Simulation summary

| Compound | Symmetry | Case | Functional | Remark | O height above the topmost atom of the film [Å] | Shortest O–Nb adsorbate–substrate distance [Å] |
|---|---|---|---|---|---|---|
| niobium arsenide NbAs | I41md, #109 | unsupported (112) film with a thickness of 1.13 nm, made, asymmetric slab of 10 atomic layers, ordered O adlayer (3.2 atoms/nm²) on the Nb-terminated top surface | DFT (r2SCAN) | magnetic here, unlike the bulk, perhaps spuriously | 1.22 | 1.93 |